{"compound": "ZrO₂, tetragonal, S.G. P42/nmc, cation sites 6.25% Mg and 12.5% Nb", "system": "stress-free, Zr₂₆Nb₄Mg₂O₆₄ SQS supercell, one configuration", "method": "r2SCAN+rVV10", "remark": "not checked against measurements", "short lattice constant of the pseudocubic cell [Å]": 5.054, "bpc (apc ≤ bpc ≤ cpc) [Å]": 5.064, "longest edge of the pseudocubic cell [Å]": 5.209}